wurtzite Al0.75Sc0.25N with Zr on 6.25% of the cation sites and compensating vacancies on 2.08% of the cation sites, (0001) film at -3% biaxial strain, one quasi-random Al32Sc12Zr3N48 cell / r²SCAN (remark: the same calculation in r2SCAN+rVV10 missed its lab check) / ion-clamped dielectric constant perpendicular to c: 5.01 / electronic dielectric constant along [0001]: 5.25
Zn/Zr co-substituted wurtzite GaN with cation-site fractions of 4.17% Zn and 4.17% Zr, no applied stress, one SQS realization with cell contents Ga44Zn2Zr2N48 / HSE (remark: the same calculation in r2SCAN+rVV10 missed its lab check) / ion-clamped dielectric constant perpendicular to c: 5.21 / electronic dielectric constant along [0001]: 5.37
wurtzite-type Ga0.75Sc0.25N with gadolinium substituted on 8.33% of the cation sites, no applied stress, one SQS realization with cell contents Ga32Sc12Gd4N48 / r²SCAN (remark: the same calculation in r2SCAN+rVV10 missed its lab check) / ion-clamped dielectric constant perpendicular to c: 5.88 / electronic dielectric constant along [0001]: 6.00
wurtzite GaN with Zn on 8.33% of the cation sites and Si on 8.33% of the cation sites, stress-free, one quasi-random Ga40Zn4Si4N48 cell / LDA (remark: the same calculation in r2SCAN+rVV10 missed its lab check) / ion-clamped dielectric constant perpendicular to c: 5.64 / electronic dielectric constant along [0001]: 5.85
wurtzite GaN with Zn on 16.7% of the cation sites and Ti on 16.7% of the cation sites, (0001) film at -2% biaxial strain, one quasi-random Ga32Zn8Ti8N48 cell / GGA-PBEsol (remark: the same calculation in r2SCAN+rVV10 missed its lab check) / ion-clamped dielectric constant perpendicular to c: 6.72 / electronic dielectric constant along [0001]: 7.07
wurtzite AlN with Hf on 6.25% of the cation sites and compensating vacancies on 2.08% of the cation sites, (0001) film at -1% biaxial strain, one quasi-random Al44Hf3N48 cell / LDA (remark: the same calculation in r2SCAN+rVV10 missed its lab check) / ion-clamped dielectric constant perpendicular to c: 4.68 / electronic dielectric constant along [0001]: 4.92
wurtzite GaN with Ti on 18.8% of the cation sites and compensating vacancies on 6.25% of the cation sites, stress-free, one quasi-random Ga36Ti9N48 cell / LDA (remark: the same calculation in r2SCAN+rVV10 missed its lab check) / ion-clamped dielectric constant perpendicular to c: 6.18 / electronic dielectric constant along [0001]: 6.43
wurtzite-type GaN with lanthanum substituted on 8.33% of the cation sites, (0001)-oriented film at +2% biaxial strain, single Ga44La4N48 special quasirandom structure / r²SCAN (remark: the same calculation in r2SCAN+rVV10 missed its lab check) / ion-clamped dielectric constant perpendicular to c: 5.98 / electronic dielectric constant along [0001]: 5.96
wurtzite Al0.67Sc0.33N with In on 16.7% of the cation sites, stress-free, one quasi-random Al24Sc16In8N48 cell / LDA (remark: the same calculation in r2SCAN+rVV10 missed its lab check) / ion-clamped dielectric constant perpendicular to c: 5.71 / electronic dielectric constant along [0001]: 6.05
wurtzite Al0.75Sc0.25N with C on 2.08% of the anion sites and O on 2.08% of the anion sites, stress-free, one quasi-random Al36Sc12CN46O cell / GGA-PBEsol (remark: the same calculation in r2SCAN+rVV10 missed its lab check) / ion-clamped dielectric constant perpendicular to c: 5.22 / electronic dielectric constant along [0001]: 5.61
P-doped wurtzite Al0.75Sc0.25N (8.33% anion substitution), no applied stress, one SQS realization with cell contents Al36Sc12P4N44 / HSE (remark: the same calculation in r2SCAN+rVV10 missed its lab check) / ion-clamped dielectric constant perpendicular to c: 5.06 / electronic dielectric constant along [0001]: 5.41
wurtzite AlN with La on 33.3% of the cation sites, (0001) film at +2% biaxial strain, one quasi-random Al32La16N48 cell / r2SCAN+rVV10 (remark: this method missed its lab check) / ion-clamped dielectric constant perpendicular to c: 6.01 / electronic dielectric constant along [0001]: 5.95
Mg/Si co-substituted wurtzite GaN with cation-site fractions of 16.7% Mg and 16.7% Si, no applied stress, one SQS realization with cell contents Ga32Mg8Si8N48 / LDA (remark: the same calculation in r2SCAN+rVV10 missed its lab check) / ion-clamped dielectric constant perpendicular to c: 5.31 / electronic dielectric constant along [0001]: 5.49
wurtzite GaN:Ge with 12.5% cation-site substitution and 4.17% of cation sites vacant for charge compensation, no applied stress, one SQS realization with cell contents Ga40Ge6N48 / LDA (remark: the same calculation in r2SCAN+rVV10 missed its lab check) / ion-clamped dielectric constant perpendicular to c: 5.69 / electronic dielectric constant along [0001]: 5.86
wurtzite ZnO with Se on 8.33% of the anion sites, stress-free, Zn48O44Se4 cell / HSE (remark: the same calculation in r2SCAN+rVV10 missed its lab check) / ion-clamped dielectric constant perpendicular to c: 4.03 / electronic dielectric constant along [0001]: 4.20
Be/Sn co-substituted wurtzite GaN with cation-site fractions of 12.5% Be and 12.5% Sn, no applied stress, one SQS realization with cell contents Ga36Be6Sn6N48 / LDA (remark: the same calculation in r2SCAN+rVV10 missed its lab check) / ion-clamped dielectric constant perpendicular to c: 6.03 / electronic dielectric constant along [0001]: 6.30
Mg/Ta co-substituted wurtzite GaN with cation-site fractions of 4.17% Mg and 2.08% Ta, no applied stress, one SQS realization with cell contents Ga45Mg2TaN48 / HSE (remark: the same calculation in r2SCAN+rVV10 missed its lab check) / ion-clamped dielectric constant perpendicular to c: 5.12 / electronic dielectric constant along [0001]: 5.27
wurtzite GaN with Er on 8.33% of the cation sites, stress-free, one quasi-random Ga44Er4N48 cell / HSE (remark: the same calculation in r2SCAN+rVV10 missed its lab check) / ion-clamped dielectric constant perpendicular to c: 5.23 / electronic dielectric constant along [0001]: 5.37
B/La co-substituted wurtzite AlN with cation-site fractions of 8.33% B and 8.33% La, no applied stress, one SQS realization with cell contents Al40B4La4N48 / HSE (remark: the same calculation in r2SCAN+rVV10 missed its lab check) / ion-clamped dielectric constant perpendicular to c: 4.64 / electronic dielectric constant along [0001]: 4.71
Ca/Si co-substituted wurtzite AlN with cation-site fractions of 12.5% Ca and 12.5% Si, no applied stress, one SQS realization with cell contents Al36Ca6Si6N48 / r²SCAN (remark: the same calculation in r2SCAN+rVV10 missed its lab check) / ion-clamped dielectric constant perpendicular to c: 4.41 / electronic dielectric constant along [0001]: 4.53
wurtzite-type AlN with scandium substituted on 33.3% of the cation sites, (0001)-oriented film at -1% biaxial strain, single Al32Sc16N48 special quasirandom structure / r²SCAN (remark: the same calculation in r2SCAN+rVV10 missed its lab check) / ion-clamped dielectric constant perpendicular to c: 4.93 / electronic dielectric constant along [0001]: 5.16
Ca/Ti co-substituted wurtzite Al0.67Sc0.33N with cation-site fractions of 4.17% Ca and 4.17% Ti, no applied stress, one SQS realization with cell contents Al28Sc16Ti2Ca2N48 / r²SCAN (remark: the same calculation in r2SCAN+rVV10 missed its lab check) / ion-clamped dielectric constant perpendicular to c: 5.16 / electronic dielectric constant along [0001]: 5.43
wurtzite-type ZnO with beryllium substituted on 25% of the cation sites, (0001)-oriented film at +1% biaxial strain, single Zn36Be12O48 special quasirandom structure / LDA (remark: the same calculation in r2SCAN+rVV10 missed its lab check) / ion-clamped dielectric constant perpendicular to c: 4.22 / electronic dielectric constant along [0001]: 4.30
wurtzite-type Al0.75Sc0.25N with gallium substituted on 16.7% of the cation sites, (0001)-oriented film at +1% biaxial strain, single Al28Sc12Ga8N48 special quasirandom structure / GGA-PBEsol (remark: the same calculation in r2SCAN+rVV10 missed its lab check) / ion-clamped dielectric constant perpendicular to c: 5.42 / electronic dielectric constant along [0001]: 5.69